Calculated properties

We ran r2SCAN+rVV10 on RbLuMgSe3 (Cmcm) and found that its formation enthalpy is -1.77 eV per atom. When kilchoanite (Ca3Si2O7) is calculated with r2SCAN shifted to the HSE06 gap, the direct absorption edge (α = 1 μm⁻¹) is 6.95 eV, the calculated onset energy in excess of the band gap E_g is 0.51 eV, the direct absorption edge (α = 10 μm⁻¹) is 7.71 eV, the α_dir(589 nm) is 0.00 per μm and the η_max of an ideal 0.5 μm thick solar cell (direct transitions only) is 0.0 %. We ran r2SCAN meta-GGA on Ca2NBr (No. 166) and found that its principal component of the electric field gradient at the calcium site is 1.96 ×10²¹ V/m², its Ca quadrupolar asymmetry parameter η_Q is 0.00, its magnitude of C_Q(Ca) is 1.93 MHz, its Ca NQR frequency ν_NQR (highest line) is 0.413 MHz, its principal component of the electric field gradient at the nitrogen site is 0.97 ×10²¹ V/m² and its N quadrupolar asymmetry parameter η_Q is 0.00. We ran r2SCAN meta-GGA on AuCu4 (No. 87) (remark: metallic, and in good metals electrons carry most of the heat) and found that its bulk/shear modulus ratio is 3.69, its v_l is 4.32 km/s, its speed of sound (transverse waves) is 1.93 km/s, its average sound velocity is 2.17 km/s, its Debye temperature is 277 K and its κ_ph,min is 0.83 W/m-K. We ran r2SCAN+rVV10 on In4AuBiSe8 (No. 160) and found that its average Bader volume of Bi is 23.1 Å³, its average Bader volume of Au is 28.4 Å³, its average Bader volume of In is 18.4 Å³ and its average Bader volume of Se is 31.5 Å³. When C14H13F3O5 (No. 2) is calculated with HSE06 hybrid DFT, the calculated electronic band gap is 4.94 eV. When Ba2CuMo2F14 (C2/c) is calculated with r2SCAN+U, the shortest Cu–F bond length is 1.83 angstrom, the shortest Mo–F bond length is 1.90 angstrom and the shortest Ba–F bond length is 2.55 angstrom. We ran r2SCAN meta-GGA on CaPdSn (Pnma) and found that its ε_2 at 3 eV excluding the intraband (Drude) term is 11 and its ε_2 at 5 eV excluding the intraband (Drude) term is 6.0. When Sn5Au6Ce3 (No. 59) is calculated with r2SCAN meta-GGA, the partial DOS of Ce 5d states at E_F per eV and Ce atom is 0.51, the partial DOS of Ce 4f states at E_F per eV and Ce atom is 0.43, the partial DOS of Au 5d states at E_F per eV and Au atom is 0.080, the partial DOS of Sn 5s states at E_F per eV and Sn atom is 0.046 and the partial DOS of Sn 5p states at E_F per eV and Sn atom is 0.29. We ran r2SCAN meta-GGA on Ir5Cr (No. 65) and found that its principal component of the electric field gradient at the chromium site is 0.92 ×10²¹ V/m², its Cr quadrupolar asymmetry parameter η_Q is 0.59, its magnitude of C_Q(Cr) is 3.33 MHz and its Cr NQR frequency ν_NQR (highest line) is 1.76 MHz. When BiIn2Ca8 (No. 12) is calculated with r2SCAN meta-GGA, the volume is 34.0 Å³/atom. We ran r2SCAN meta-GGA on In2CuCa (No. 63) and found that its bulk modulus B_0 is 58 GPa. We ran r2SCAN meta-GGA on CaK2P2O7 (No. 14) and found that its energy spacing of the two uppermost valence bands is 0.00 eV. When HfGaKCl6 (No. 163) is calculated with r2SCAN+rVV10, the average Bader volume of K is 21.4 Å³, the average Bader volume of Ga is 25.2 Å³, the average Bader volume of Hf is 11.5 Å³ and the average Bader volume of Cl is 33.3 Å³. When TiURa2O6 (No. 139) is calculated with r2SCAN+U, the m*_DOS (electrons) is 7.2 m₀, the 300 K effective density of conduction-band states N_C is 4.8e+20 cm⁻³, the CB1–CB2 separation within the CBM spin channel is 0.00 eV, the effective mass (holes) is 45 m₀, the hole density-of-states effective mass is 26 m₀ and the effective density of states at the valence band edge at 300 K is 3.4e+21 cm⁻³. When PdWNb14 (No. 65) is calculated with r2SCAN meta-GGA, the stiffness coefficient c44 is 72.1 GPa, the stiffness coefficient c55 is 44.2 GPa and the stiffness coefficient c66 is 30.0 GPa.